[r2SCAN meta-GGA] MnAu3 in I4/mmm: reflectance (450 nm) = 55 %, reflectance (550 nm) = 59 %, reflectance (633 nm) = 60 %, reflectance (650 nm) = 60 %
[r2SCAN meta-GGA] CoInCr4Se8 in F-43m: nearest neighbours (Co–Se) = 2.44 Å, nearest neighbours (Cr–Se) = 2.55 Å, nearest neighbours (In–Se) = 2.57 Å
[r2SCAN meta-GGA] ScZnIn in Imm2: net magnetic moment = 0.04 μB per atom
[r²SCAN+SOC] Sr2BiScO6 in Fm-3m: valence spin splitting = 0.00 meV, valence spin splitting coefficient α = 0.00 eV Å, conduction spin splitting = 0.00 meV, conduction spin splitting coefficient α = 0.00 eV Å
[r²SCAN+U+rVV10] V(C4O4)F·2H2O in P21/c: elastic constant (C44) = 16.4 GPa, elastic constant (C55) = 25.8 GPa, elastic constant (C66) = 19.6 GPa, elastic constant (C15) = 6.0 GPa, elastic constant (C25) = 4.7 GPa, elastic constant (C35) = 53.1 GPa
[r²SCAN+rVV10] CsSrZnCl5 in C2/c: mean Bader charge (Cs) = 0.88 e, mean Bader charge (Sr) = 1.63 e, mean Bader charge (Zn) = 1.19 e, mean Bader charge (Cl) = -0.74 e
[r2SCAN meta-GGA] Pd2ZnAl in P4/mmm: volume = 14.1 Å³ per atom
[r2SCAN meta-GGA] InSnF5 in Immm: distance to the next valence band = 2.84 eV
[r²SCAN+U] SrCuIrO5 in C2/c: formation energy = -1.45 eV per atom
[r²SCAN+U] KNpF4 in Cmmm: mean Bader basin volume (K) = 18.3 Å³, mean Bader basin volume (Np) = 18.7 Å³, mean Bader basin volume (F) = 15.3 Å³
[r2SCAN meta-GGA] Rh8AuB5 in C2/m: plasma frequency = 4.56 eV, rms Fermi velocity = 4.70 ×10⁵ m/s, resistivity times mean free path = 11.9 ×10⁻¹⁶ Ω m², lowest plasma frequency = 3.87 eV, highest plasma frequency = 5.26 eV, resistivity times mean free path along best axis = 9.51 ×10⁻¹⁶ Ω m²
[r2SCAN meta-GGA] BaAu3Al2 in Cmcm (remark: metallic, and in good metals electrons carry most of the heat): bulk over shear modulus = 2.74, longitudinal sound speed = 3.47 km/s, transverse sound speed = 1.72 km/s, mean sound speed = 1.93 km/s, Debye temperature = 206 K, minimum lattice thermal conductivity = 0.49 W/(m K)
[HSE06 hybrid DFT] SrCa(OH)2Br2 in P3m1: calculated band gap = 5.73 eV
[r2SCAN meta-GGA] Pt3Zn2Al in P-3m1: states at Fermi level with spin-orbit coupling = 0.40 per eV per atom, cohesive energy with spin-orbit coupling = 4.36 eV/atom
[r2SCAN meta-GGA] NiPtZn2 in I4/mmm: unscreened plasma energy of free electrons = 6.79 eV, least unscreened plasma energy over polarisations = 5.88 eV, lowest plasmon = 13.46 eV, plasmonic quality −ε1/ε2 at 633 nm = 0.36, sunlight absorbed by an opaque piece = 35 %, daylight through a 10 nm film = 28 %
[r2SCAN meta-GGA] Y4RhAu3 in P4/mmm: electrons per atom (filled shells, Y 4d) = 2.1, band centre from the Fermi level (filled shells, Y 4d) = -2.57 eV, electrons per atom (filled shells, Rh 4d) = 8.4, band centre from the Fermi level (filled shells, Rh 4d) = -2.32 eV, electrons per atom (filled shells, Au 5d) = 9.6, band centre from the Fermi level (filled shells, Au 5d) = -5.11 eV
[r²SCAN+U] Cs2Ni(SO4)2·6H2O in P21/c: mean Bader basin volume (Cs) = 36.2 Å³, mean Bader basin volume (Ni) = 9.0 Å³, mean Bader basin volume (H) = 1.7 Å³, mean Bader basin volume (S) = 3.6 Å³, mean Bader basin volume (O) = 17.5 Å³
[r²SCAN+U+rVV10] NH4CoPO4·H2O in Pnma: electrons per atom (filled shells, P 3p) = 1.1, band centre from the valence band top (filled shells, P 3p) = -5.82 eV, electrons per atom (filled shells, O 2p) = 5.1, band centre from the valence band top (filled shells, O 2p) = -3.99 eV
[r2SCAN meta-GGA] tetragonal barium peroxide in I4/mmm: distance to the next valence band = 0.00 eV
[r²SCAN shifted to the HSE06 gap] AgAuF5 in P-1: calculated onset above band gap = 0.03 eV, onset of direct absorption at 10 per μm = 2.51 eV, direct absorption at 589 nm = 0.00 per μm, efficiency of an ideal solar cell 0.5 μm thick by direct absorption = 12.2 %
[r2SCAN meta-GGA] Ni8Pt2Zn in C2/m: mean Bader charge (Ni) = 0.10 e, mean Bader charge (Pt) = -0.55 e, mean Bader charge (Zn) = 0.31 e
[r²SCAN+rVV10] Cs2PbBr2Cl4 in I4/mmm: mean Bader charge (Cs) = 0.87 e, mean Bader charge (Pb) = 1.64 e, mean Bader charge (Br) = -0.49 e, mean Bader charge (Cl) = -0.60 e
[r²SCAN+rVV10] KTl2CuCl5 in Ibam: distance to the next valence band of its spin = 0.05 eV
[r2SCAN meta-GGA] BaSr2ZnO4 in Cmcm: elastic constant (C11) = 168 GPa, elastic constant (C12) = 60.6 GPa, elastic constant (C13) = 45.8 GPa, elastic constant (C22) = 161 GPa, elastic constant (C23) = 53.9 GPa, elastic constant (C33) = 162 GPa